Formula, Case, Theory, Remark, Result
fluorinated m-ZrO2(-111) with 18.0 F/nm², "ligand transfer F* + Hacac → acac* + HF, which hands acac to a top Zr atom (originally bonded to 5 F and 3 O), 1.33 nm² surface cell", ωB97M-V//r²SCAN+rVV10, "not checked against measurements; other bonds change too; the starting site has a lower form; the surface is metastable, as it has a lower form", "overall reaction energy, separated reactants to separated products -0.37 eV; energy of reaction from the isolated reactants to the adsorbed products, without desorption -1.03 eV; product desorption energy 0.66 eV"
amorphous WO3 with 4.1 OH per nm² (a model of tungsten's native oxide), "reaction O-H* + Mo(NtBu)2(NMe2)2 → O-Mo(NtBu)2(NMe2)* + HNMe2 (Mo(NtBu)2(NMe2)2 = bis(tert-butylimido)bis(dimethylamido)molybdenum), 1.46 nm² cell", rev-vdW-DF2//r²SCAN+rVV10, not checked against measurements; a structure isn't fully relaxed; one patch of a glass that a learned potential made; other bonds change too; the product isn't quite the equation's, reaction energy from the separated reactants to the adsorbed products -2.81 eV
surface reaction HCl_ad → Cl_ad + H_ad on the mixed Ru–Si termination of RuSi(110) (structure type CsCl), -, RPBE//rev-vdW-DF2, not checked against measurements, "reaction energy relative to isolated adsorbed species, without coadsorbate interactions -0.59 eV"
"AlN (10-10) surface, no adsorbates", "etch step *NH2 + *NH → *N + NH3(g) (NH3 forming from NH2 and a neighbouring NH; once the site has reacted with 3 HF), 0.93 nm² surface cell", ωB97M-V//r²SCAN+rVV10, not checked against measurements; other bonds change too; the initial surface may have a lower form, "ΔE to separated products, best site found 2.68 eV"